First-principles data

LDA gives polar orthorhombic (Pca21) ZrO2 with In on 6.25% of the cation sites and Nb on 6.25% of the cation sites (stress-free, one quasi-random Zr28In2Nb2O64 cell, single domain, axis 1 the long one and 3 along the polarization as counted from fluorite) (remark: not checked against measurements) a piezoelectric constant e33 of -1.79 C/m², a piezoelectric constant e31 of -1.53 C/m², a piezoelectric constant e32 of -1.72 C/m², a piezoelectric constant e15 of -0.21 C/m² and a piezoelectric constant e24 of 0.79 C/m².

PBEsol on r2SCAN+rVV10 geometries predicts that perovskite SrTiO3 with 1 La for Sr and 1 Li for Sr in 4 formula units (lowest arrangement found, stress-free, space group Cm, pseudocubic axes a ≤ b ≤ c) (remark: not checked against measurements) has a mean Born effective charge of La along a of 3.89 e, a mean Born effective charge of La along b of 4.37 e, a mean Born effective charge of La along c of 4.15 e, a mean Born effective charge of Ti along a of 6.66 e, a mean Born effective charge of Ti along b of 6.14 e and a mean Born effective charge of Ti along c of 6.10 e.

transition-state theory on ωB97M-V//r2SCAN+rVV10 predicts that dicarbonyl(methylcyclopentadienyl)(nitrosyl)molybdenum adsorbed on a full inhibitor layer of bis(dimethylamino)dimethylsilane (bound by SiMe2(NMe2)2 + H* → SiC4H12N* + C2H7N; 1.8 per nm²) on amorphous Al2O3 with 7.2 OH per nm² (1.11 nm² cell, gas at 10 Pa) (remark: not checked against measurements; one patch of a glass that a learned potential made; the slab has a lower form; with estimated vibrations) has a log10 of the equilibrium fractional coverage by the intact molecule, ignoring reactions (250 °C) of -8.0.

rev-vdW-DF2//r2SCAN+rVV10 gives the reaction GaCl3 → GaCl2* + Cl* on clean TiN(100) (1.16 nm² of surface per supercell) (remark: r2SCAN+rVV10 missed its lab check on barriers; a higher saddle may lie on the way; other bonds change too; the saddle may be that of another motion) a transition-state energy (relative to the separated reactants) of -2.80 eV.

HSE06 predicts that a Mo$_\text{i}$ center in zincblende indium monoantimonide (remark: a lower state may be missing; a further charge may be stable; this method missed its lab check) has a highest stable charge of 1 e and a lowest stable charge of 0.00 e.

ωB97M-V with measured sublimation enthalpies and rev-vdW-DF2's formation energy of the solid predicts that the reaction MoI4(g) + Si3H8(g) → MoSi2(s) + SiI4(g) + 4 H2(g) (remark: this method missed its lab check) has a reaction enthalpy at 298 K of -4.88 eV.

optB88-vdW//rev-vdW-DF2 predicts that the reaction 13/15 Al3Ta(s) + TaBr5(g) → 14/15 Ta2Al(s) + 5/3 AlBr3(g) (remark: this method missed its lab check, putting depositions too far uphill) has an electronic reaction energy of -0.70 eV, a reaction free energy with each gas at 1 bar (200 °C) of -1.34 eV, a reaction free energy with each gas at 1 bar (300 °C) of -1.46 eV and a reaction free energy with each gas at 1 bar (400 °C) of -1.59 eV.

B2GP-PLYP-D3(BJ)//ωB97X-D3(BJ) predicts that gaseous PbH⁻ (triplet, anion of: lead monohydride) (remark: the singlet is spin-contaminated, so the true gap is probably about twice this) has an electronic energy of the singlet relative to the triplet of 0.21 eV.

r2SCAN+rVV10 predicts that a neutral Mg atom on Ga's site in clean (10$\bar{1}$0) surface of GaN strained in-plane by +3.0% (slab model with a 1.40 nm² lateral cell) (remark: a carrier lies partly on the slab's underside) has a mean length of the Mg atom's bonds to the host (in the top atomic layer) of 2.02 Å, a mean length of the Mg atom's bonds to the host (in the second atomic layer) of 2.05 Å, a mean length of the Mg atom's bonds to the host (in the third atomic layer) of 2.09 Å and a mean length of the Mg atom's bonds to the host (in the fourth atomic layer) of 2.08 Å.

PBEsol gives tetragonal (P42/nmc) Hf0.5Zr0.5O2 with Pb on 3.12% of the cation sites and compensating vacancies on 1.56% of the O sites (stress-free, one quasi-random Zr16Hf15PbO63 cell) (remark: the same calculation in r2SCAN+rVV10 missed its lab check; the tetragonal cell is distorted, and is tetragonal only on average; the cell is held, and may deform if free; linear only in small fields; functionals disagree widely) a mean static permittivity (at fixed strain) of 40.1, a lowest principal static permittivity (at fixed strain) of 22.3, a middle principal static permittivity (at fixed strain) of 48.5 and a highest principal static permittivity (at fixed strain) of 49.7.

ωB97M-V/C-PCM//B3LYP-D4 gives the wet chemical oxidation of the Ge-Sn bond in GeSn (cluster model GeH$_3$-SnH$_3$) by aqueous H$_2$O$_2$ (concerted oxidation with 3 additional explicit waters, etchant concentration 1 mol L⁻¹) (remark: this method missed its lab check) a Gibbs energy barrier at 25 °C (largest rise from the reactants or any minimum reached first) of 159.0 kJ/mol and a log10 of the Eyring rate per bond in s⁻¹ (25 °C, 1 mol/L of etchant) of -15.1.

LAK on r2SCAN geometries predicts that an O atom (bonded to 3 Ga at 1.85 to 1.97 Å) in low-density amorphous InGaZnO$_4$ (4.75 g/cm³) (quenched structure 8, no defects) (remark: such values missed their lab check; a learned potential made the glass) has a quadrupole coupling C_Q of ¹⁷O of 3.42 MHz.

r2SCAN gives a Zn atom (bonded to 5 O; 3.20 Å from the defect) at interstitial H (charge -1; as H on metal; nearest metals In at 1.8 Å, Zn at 2.2 Å, Zn at 2.5 Å, Zn at 3.2 Å and In at 3.3 Å) in amorphous In-Ga-Zn-O (In:Ga:Zn = 5:1:6) (remark: such values missed their lab check; a learned potential made the glass; usually not the lowest form at this charge) a quadrupole coupling C_Q of ⁶⁷Zn of -21.9 MHz and a field-gradient asymmetry η of 0.17.

a collision-limit estimate on ωB97M-V//PBE0-D3(BJ) predicts that the gas-phase reaction AlCl2(NMe2) → AlCl2 + NMe2 (remark: not checked against measurements) has a log10 of an upper bound on the high-pressure rate constant in s⁻¹ (200 °C) of -23.8, a log10 of an upper bound on the high-pressure rate constant in s⁻¹ (300 °C) of -16.2 and a log10 of an upper bound on the high-pressure rate constant in s⁻¹ (400 °C) of -10.9.

transition-state theory on rev-vdW-DF2//r2SCAN+rVV10 predicts that bis(cyclopentadienyl)cobalt adsorbed on a full inhibitor layer of butanethiol (bound by BuSH → C4H9S* + ½ H2; 6.1 per nm²) on bare Cu(111) (1.48 nm² cell, gas at 10 Pa) (remark: not checked against measurements; with estimated vibrations) has a log10 of the equilibrium fractional coverage by the intact molecule, ignoring reactions (250 °C) of -10.2.

PBEsol + Landauer transport gives Mo substituting for Al at the (101)[010] symmetric tilt grain boundary in θ-CuAl2 (1.08 solute atoms per nm²) (remark: the same calculation in r2SCAN missed its lab check on pure metals' clean boundaries; a lower structure of the clean boundary exists; may not be converged) a specific resistance added to the clean boundary's of 0.173 fΩ m², a specific resistance of 0.810 fΩ m², a mean electron reflection probability of 45.1 % and a Landauer conductance per area of 0.5562 ×10¹⁵ S/m².